Simulation summary

| Formula | Space group | Method | ω$_{LO}$,max [1/cm] |
|---|---|---|---|
| Sn$_2$BaTe$_3$ | P$\bar{3}$m1 | r2SCAN and r2SCAN+rVV10 | 144 |
| YSeO$_3$F | P2$_1$/m | r2SCAN | 905 |
| beta-CoB$_4$O$_7$ | - | r2SCAN+U and HSE06 | 1347 |
| Ag$_3$SbF$_{12}$ | P$\bar{1}$ | PBEsol+U | 663 |